Computed values

B2NAs [P-6m2, hexagonal], same cell size and shape as B2NP
functional: optB88-vdW
density of electronic states g(E) within roughly 0.2 eV on either side of the Fermi level: 0.010 states/eV per atom

TaSnS4, two-dimensional structure, biaxial strain ε∥ = +1.2%
functional: PBE
density of electronic states g(E) within roughly 0.2 eV on either side of the Fermi level: 0.423 states/eV per atom
average in-plane stress σ2D (+ tensile, − compressive): 0.841 N/m

CoPt2NiAl4 [Amm2, orthorhombic], +3% (001) biaxial strain
functional: r²SCAN
density of electronic states g(E) within roughly 0.2 eV on either side of the Fermi level: 0.510 states/eV per atom
strain energy per atom: 21.09 meV/atom
avg. in-plane stress (+ = tension): 8.218 GPa

Sc2InP3 [P-6m2, hexagonal]
functional: PBEsol
density of electronic states g(E) within roughly 0.2 eV on either side of the Fermi level: 0.201 states/eV per atom

ZrTi2N3 [P-3m1, trigonal]
functional: SCAN
density of electronic states g(E) within roughly 0.2 eV on either side of the Fermi level: 0.349 states/eV per atom

WCu [P4/mmm, tetragonal]
functional: r²SCAN
density of electronic states g(E) within roughly 0.2 eV on either side of the Fermi level: 0.774 states/eV per atom
mean Fermi velocity ⟨vF⟩: 4.932 10⁵ m/s

Ag2CdPb [Pmm2]
functional: r2SCAN+D3(BJ)
density of electronic states g(E) within roughly 0.2 eV on either side of the Fermi level: 0.293 states/eV per atom
mean Fermi velocity ⟨vF⟩: 9.371 10⁵ m/s

Ga2NP [R3m, rhombohedral], at p = 12 GPa
functional: r²SCAN
density of electronic states g(E) within roughly 0.2 eV on either side of the Fermi level: 0.054 states/eV per atom

Al2Au [I4/mcm, tetragonal], +1.5% (110) biaxial strain
functional: PBEsol
density of electronic states g(E) within roughly 0.2 eV on either side of the Fermi level: 0.364 states/eV per atom
strain energy per atom: 2.887 meV/atom
avg. in-plane stress (+ = tension): 1.244 GPa

NbPtS4 [P2/m, monoclinic], at p = 1 GPa
functional: PBEsol
density of electronic states g(E) within roughly 0.2 eV on either side of the Fermi level: 0.618 states/eV per atom

PdAuSn8 [C222, orthorhombic], -1% (001) biaxial strain
functional: PBEsol
density of electronic states g(E) within roughly 0.2 eV on either side of the Fermi level: 0.398 states/eV per atom

In3Sn [Cmmm, orthorhombic], ε_biax = +1.5% in the (010) plane, all other strains zero
functional: revPBE
density of electronic states g(E) within roughly 0.2 eV on either side of the Fermi level: 0.482 states/eV per atom
mean Fermi velocity ⟨vF⟩: 9.462 10⁵ m/s

TlSbPBr [R3m, rhombohedral]
functional: revPBE
density of electronic states g(E) within roughly 0.2 eV on either side of the Fermi level: 0.110 states/eV per atom

MnSnSe3 [R3, rhombohedral], ferromagnetic
functional: RPBE
density of electronic states g(E) within roughly 0.2 eV on either side of the Fermi level: 0.409 states/eV per atom
DOS spin polarization near EF: 12.34 %
largest atomic spin magnetic moment: 3.930 μB

PtAgCuAl [Pmmm, orthorhombic], at p = 9 GPa
functional: PBEsol
density of electronic states g(E) within roughly 0.2 eV on either side of the Fermi level: 0.364 states/eV per atom

In3AuSn [Cm, monoclinic], +2.4% (001) biaxial strain
functional: PBEsol
density of electronic states g(E) within roughly 0.2 eV on either side of the Fermi level: 0.401 states/eV per atom
avg. in-plane stress (+ = tension): 2.060 GPa

MoTa2NbC4 [Pmm2, orthorhombic], at p = 5 GPa
functional: PBEsol
density of electronic states g(E) within roughly 0.2 eV on either side of the Fermi level: 0.615 states/eV per atom

RuSi2 [I4/mmm]
functional: PBE
density of electronic states g(E) within roughly 0.2 eV on either side of the Fermi level: 0.609 states/eV per atom
mean Fermi velocity ⟨vF⟩: 4.940 10⁵ m/s

tetragonal BaFe2As2, ε_biax = +2.4% in the (001) plane, all other strains zero
functional: PBEsol
density of electronic states g(E) within roughly 0.2 eV on either side of the Fermi level: 0.626 states/eV per atom
strain energy per atom: 13.54 meV/atom
avg. in-plane stress (+ = tension): 4.689 GPa

MgCdSn2O4 [Pm], on the lattice of MgCdZn2O4
functional: LDA
density of electronic states g(E) within roughly 0.2 eV on either side of the Fermi level: 0.200 states/eV per atom

TaMoSeTe3, two-dimensional structure
functional: PBEsol
density of electronic states g(E) within roughly 0.2 eV on either side of the Fermi level: 0.646 states/eV per atom

TaNb2N3 [Cm, monoclinic], -0.8% (001) biaxial strain
functional: PBEsol
density of electronic states g(E) within roughly 0.2 eV on either side of the Fermi level: 0.089 states/eV per atom
strain energy per atom: 3.302 meV/atom
avg. in-plane stress (+ = tension): -6.023 GPa

LuCoGa5 [P4/mmm, tetragonal], -1% [001] uniaxial strain
functional: r²SCAN
density of electronic states g(E) within roughly 0.2 eV on either side of the Fermi level: 0.254 states/eV per atom
strain energy per atom: 0.850 meV/atom
uniaxial stress σ (positive in tension): -1.655 GPa

ErHf2Zr [Pmm2, orthorhombic]
functional: PBEsol
density of electronic states g(E) within roughly 0.2 eV on either side of the Fermi level: 1.904 states/eV per atom
mean Fermi velocity ⟨vF⟩: 1.231 10⁵ m/s
DOS spin polarization near EF: -44.67 %
largest atomic spin magnetic moment: 2.522 μB